Computed values

Compound, Space group, System, Functional, Remark, Result
CoSi, P213, "randomly placed interstitial N atoms, 12.0 per 100 lattice sites, begun with parallel moments", GGA-PBEsol, not fully relaxed, density 6.37 g/cm³; volume change from the perfect crystal with as many sites (uncertain by 0.5 points or more) 11.6 %
a-HfO2/1L-WSe2 heterostructure, -, "Se vacancy (charge -2; 1.6 Å into the monolayer WSe2 from the interface; nearest its centre are W at 2.4 Å, W at 2.4 Å and W at 2.6 Å) in a stack", PBEsol on HSE06+D3(BJ) geometries, atoms' shifts narrowly missed their lab check; one small model of the interface, initial-state O 1s binding-energy shift caused by the defect (one atom 4.2 Å from the defect's centre) -0.19 eV
TiN(001)/a-HfO2/TiN(001) MIM structure, -, added F atom (bonded to 1 Ti at 2.03 Å and 2 Hf at 2.10 to 2.24 Å; 1.7 Å into the amorphous HfO2 from the electrode's outer plane) at interstitial F (1.7 Å into the amorphous HfO2 from the electrode's outer plane) in a stack, LAK ΔSCF on r2SCAN geometries, "atoms' shifts narrowly missed their lab check; one small model of the interface; the stack has a lower, rebuilt form; includes a wider rearrangement of the stack; atoms move off their sites; the oxide's binding energies are probably too high", "core-level F 1s binding energy (from the Fermi level, calibrated to one measured line) 686.57 eV"
extra Rh atom in amorphous phosphosilicate with eight Si per P, -, "charge 0 e, most stable site in each amorphous cell, cell-averaged", r²SCAN, not checked against measurements; the glass is a bond-switching model, solution energy (against bulk Rh) 3.19 eV; solution energy (against a free Rh atom) -2.22 eV
4H-SiC, No. 186, "complex formed by hydrogen at an interstitial site and a beryllium substitutional on silicon, 4H polytype, charge 0, spin 1/2, on the quasi-cubic site of Si, about C1 symmetry, nucleus: C with 4 Si at 1.89 to 1.92 Å, 3.03 Å from the atom with the most spin", HSE, -, principal ¹³C hyperfine value (smallest in size) -1.16 MHz; principal ¹³C hyperfine value (middle in size) -1.20 MHz; principal ¹³C hyperfine value (largest in size) 24.2 MHz; core-polarization part of the isotropic ¹³C hyperfine coupling -9.66 MHz
gas-phase reaction of IrCl3 with CH4 giving the oxidative-addition product IrH(CH3)Cl3, -, -, PBE0-D3(BJ)//ωB97X-D3(BJ), "the same calculation in ωB97M-V missed its lab check on activation energies; part of the path wasn't followed, so the barrier may be higher; strong spin-orbit coupling is left out", "transition-state enthalpy at 298 K (relative to the separated reactants, triplet path) 19.2 kJ/mol"
amorphous Ga2O3, -, "Ga atom (bonded to 4 O at 1.84 to 1.89 Å), non-defective cell, melt-quench realization 5", r²SCAN, such values missed their lab check; a learned potential made the glass, quadrupole coupling C_Q of ⁷¹Ga -13.6 MHz; field-gradient asymmetry η 0.39
Ti2AlC, P63/mmc, "Sc migration by the vacancy mechanism, on Al's site, paired with a vacancy of Al", optB86b-vdW on r2SCAN geometries, not checked against measurements; a structure wasn't relaxed in its final electronic state, solute-vacancy binding energy (positive if they attract) 0.00 eV
"β-Si3N4(0001) (NH2: 6.0/nm², NH: 6.0/nm²)", -, "reaction N-Zr(NEtMe)3* + NH3 + NH3 → N-Zr(NH2)(NEtMe)2* + HNEtMe + NH3 (co-reactant's ligand exchange; following N-H* + Zr(NEtMe)4 → N-Zr(NEtMe)3* + HNEtMe; the grafted Zr is bonded to one NH and one NH2 of the surface), slab area 1.50 nm² per cell", rev-vdW-DF2//r2SCAN+rVV10, not checked against measurements; includes a rearrangement of the surface, co-adsorption energy of both molecules before reaction (negative if bound) -0.93 eV
AlN(10-10) passivated with one NH2 group on every outermost Al and one H atom on every outermost N, -, "band of the Al-N stretch of NH bonded to Al and Hf (mixed with the bend of NH bonded to Al and Hf; twist of NH2 bonded to Al and Hf; one mode per cell) at the reacting site before the step N-H* + N-Hf(NH2)3* → (N)2Hf(NH2)2* + NH3 (earlier: HfCl4 binds at N-H and loses Cl as HCl, then NH3 replaces the grafted group's Cl with NH2, releasing HCl (three times)), supercell cross-section 0.9 nm²", rev-vdW-DF2, -, mean length of the stretching bonds 1.821 Å
"Si-F bond breaking on halogen-etched silicon with H2O as the attacking species (Si(SiH3)3-F cluster, aq.)", -, "neat H₂O, associative path, 2 added explicit H₂O", B3LYP-D4/C-PCM, this method missed its lab check, Gibbs energy rise at 25 °C (between the two points that set ωB97M-V's barrier) 88.5 kJ/mol
the product complex of the gas-phase silylation Ta(N(CH3)2)5 + SiH2Cl2 → Ta(N(CH3)2)4(SiHCl2) + HN(CH3)2, -, singlet, r2SCAN-D4//ωB97X-D3(BJ), not checked against measurements, enthalpy at 298 K relative to the separated reactants -1.5 kJ/mol